Calculated properties

NaTlMnCl4 (space group P2_1/m) by r2SCAN+U+rVV10 -> electron effective mass mn* (density of states) 2.0 m0, effective density of states at the conduction band edge at room temperature 7.1e+19 cm⁻³, CB1–CB2 separation within the CBM spin channel 0.04 eV, hole effective mass mp* 2.6 m0, DOS effective mass m*_DOS (holes) 5.8 m0, effective density of states in the valence band at room temperature 3.5e+20 cm⁻³
NdAsO4 (space group P21/c) by DFT-HSE06 (remark: 4f levels left out) -> calculated Eg 6.2 eV
C3H8MgN2O6 (space group P2_12_12_1) by r2SCAN+rVV10 -> energy above the convex hull 172 meV per atom, cohesive energy 4.47 eV atom⁻¹, mass density 1.62 g/cm³
PrOsPO (space group P4/nmm) by DFT-r2SCAN -> modulus of elasticity in shear 56.6 GPa, modulus of elasticity 147 GPa, negative ratio of transverse to axial strain 0.30, mass density 9.14 g/cm³, inverse volume compressibility 118 GPa, universal anisotropy index A^U 1.2
Ta2Nb5V (space group I4/mmm) by DFT-r2SCAN (remark: metallic, and in good metals electrons carry most of the heat) -> ratio of bulk modulus to shear modulus 3.83, compressional wave velocity 4.68 km s⁻¹, transverse sound velocity 2.06 km s⁻¹, average acoustic velocity 2.32 km s⁻¹, Debye temperature TD 266 K, minimum lattice contribution to the thermal conductivity 0.72 W/(m K)
Fe3CoRh2 (space group Cmmm) by DFT-r2SCAN -> site-projected magnetic moment of Co 2.02 μ_B
Ca3GaAs3 (space group Pnma) by DFT-r2SCAN -> stiffness matrix element C11 82.5 GPa, stiffness matrix element C12 32.3 GPa, stiffness matrix element C13 29.1 GPa, stiffness matrix element C22 111 GPa, stiffness matrix element C23 27.3 GPa, stiffness matrix element C33 80.6 GPa
La2CuIrO6 (space group C2/m) by r2SCAN+U -> Cu quadrupolar coupling magnitude 82.5 MHz, maximum copper nuclear quadrupole resonance (NQR) frequency 41.3 MHz
Zr3Ru4Sb (space group R-3m), 99Ru Mössbauer spectroscopy by DFT-r2SCAN -> average isomer shift relative to Ru metal -0.36 mm/s
V3CrC (space group C2/m) by DFT-r2SCAN -> modulus of elasticity in shear 116 GPa, modulus of elasticity 286 GPa, negative ratio of transverse to axial strain 0.24, mass density 6.21 g/cm³, inverse volume compressibility 182 GPa, universal anisotropy index A^U 0.27
Ba3NiRu2O9 (space group P-3m1) by r2SCAN+U -> energy above the convex hull 11 meV per atom, mass density 6.97 g/cm³
CaPtIn6 (space group P4/mmm) by DFT-r2SCAN -> modulus of elasticity in shear 21.5 GPa, modulus of elasticity 57.7 GPa, negative ratio of transverse to axial strain 0.34, mass density 7.58 g/cm³, inverse volume compressibility 59.2 GPa, universal anisotropy index A^U 0.08